First-principles data

- Al(111) (clean surface), Mo atom (in Cl2MoO2; bonded to 2 Cl and 2 O, and to 3 Al of the surface) of reacted MoO2Cl2 (split into ClMo (on Al), 2 × O (on Al) and Cl (on Al)), coverage 0.91 per nm²: PBEsol ΔSCF on r2SCAN+rVV10 geometries (remark: not checked against measurements; other products may be lower; less sure for a transition metal in a compound) core-level Mo 3d5/2 binding-energy shift (relative to Mo bonded to 2 O and 2 Cl in gaseous MoO2Cl2, after adding the adsorbate-free surface's work function) -7.49 eV
- interstitial O near the a-SiO2/a-InGaZnO4 interface, 1.1 Å into the amorphous InGaZnO4 from interface 2, bonded to 3 In at charge +2, bonded to 1 Ga + 2 Zn at charge -2: HSE06 hybrid DFT (remark: one site in one model; a metastable level; the glass itself may hold the carrier; the defect moves or rebonds away from this site; this method missed its lab check; includes rebonding) mass-weighted displacement ΔQ between the charge states (0/-1) 18.7 amu^½ Å
- hydrogen–rubidium neutral-atom pair in isolation, lowest electronic state found, relative to the separate atoms: scalar-relativistic LDA (remark: not checked against measurements) interaction energy (0.05 Å apart) 7143.9 eV, interaction energy (0.07 Å apart) 4477.6 eV, interaction energy (0.1 Å apart) 2630.1 eV, interaction energy (0.125 Å apart) 1834.6 eV, interaction energy (0.15 Å apart) 1335.5 eV, interaction energy (0.2 Å apart) 769.6 eV
- OH on α-cristobalite SiO2 (101) with 4.9 CH3 groups bonded to Si per square nanometre, coverage 0.61 per nm², reacted: its O on 1 Si, CH3 came loose from the slab, and in the surface 1 Si-C bond opened: ωB97M-V//r2SCAN+rVV10 (remark: not checked against measurements; other products may be lower) reactive adsorption energy from the gas (negative if exothermic) -1.96 eV
- gaseous MoCl3(PMe3)⁻, quintet, anion of: trichloro(trimethylphosphine)molybdenum: ωB97X-D3(BJ) shortest Mo-Cl distance (center to ligand) 2.410 Å, longest Mo-Cl distance (center to ligand) 2.450 Å, Mo-P distance 2.492 Å, smallest Cl-Mo-Cl angle 95 degrees, largest Cl-Mo-Cl angle 169 degrees, smallest Cl-Mo-P angle 82 degrees
- polar orthorhombic (space group No. 29) Hf0.5Zr0.5O2 co-substituted with Al (6.25% of cation sites) and Ce (3.12% of cation sites) plus compensating O-site vacancies (1.56% of O sites), stress-free, one quasi-random Zr15Hf14Al2CeO63 cell: r2SCAN meta-GGA (remark: not checked against measurements) lattice constant a 5.266 Å, lattice constant b 5.044 Å, lattice constant c 5.065 Å
- ZrO2 in non-crystalline form, reaction Zr-O + H2 → Zr-H + H-O of one molecule with one Zr-O bond, at one 2.13 Å bond picked as typical, with the attacked Zr bonded to 6 O, and the leaving O to 3 Zr at angles of 110° and 143° to the bond: r2SCAN on r2SCAN+rVV10 geometries (remark: not checked against measurements; a learned potential made the glass; other bonds change too; the search is unsure in glasses with a metal) energy of the molecule beside the bond before it reacts (relative to the free gas and the empty glass) 1.61 eV
- Si-doped rutile TiO2 (1 Si replacing Ti in 8 formula units), (110) film clamped to the lattice of IrO2, space group Cm, the ideal rutile cell's axes a ≤ b, single domain at 0 K and fixed strain: DFT-LDA (remark: the same calculation in r2SCAN+rVV10 missed its lab check; for one orientation of the dopants; the cell is polar, so this may be a frozen ferroelectric's response; undoped rutile TiO2 comes out much too soft) mean static permittivity 54.7, static permittivity normal to the film 61.6, static permittivity along a 59.8, static permittivity along b 59.8, static permittivity along c 44.3
- gaseous W(O)H2⁻, anion of: dihydridooxotungsten: ωB97M-V//ωB97X-D3(BJ) (remark: a ground state's spin is unsure) ground-state spin multiplicity 2
- gas-phase abstraction reaction of AlH(CH3)2 with NH2 to give Al(CH3)2 and NH3: ωB97M-V//ωB97X-D3(BJ) (remark: this method missed its lab check on activation energies; the saddle lies below the separated products) activation enthalpy at 298 K (from separated reactants, doublet path) -95.6 kJ/mol
- clean Al-adatom AlN(0001)-(2×2) surface, reaction C3H8(g) → CH(CH3)2* + H* (dissociative adsorption; CH(CH3)2 goes to the Al rest atom and H to the Al adatom) at an adatom and the nearest rest atom (bare Al and bare Al), 1.00 nm² cell: r2SCAN+rVV10 (remark: not checked against measurements) adsorption energy before reaction (negative if bound) -0.30 eV, reaction energy (from the separated reactants to the product) -0.51 eV, reaction energy (from the separated reactants to the product, at the best site found) -0.78 eV
- aqueous half-reaction [SbOF2(OH)3]²⁻ + 2 H⁺ + 2 e⁻ ⇌ [SbF2(OH)3]²⁻ + H2O: LC-ωPBE-D3(BJ)/SMD//B3LYP-D4 with no outer waters (remark: the same calculation in ωB97M-V/SMD missed its lab check; the method's mean absolute error on like measurements is 0.44 V) standard reduction potential vs SHE 0.36 V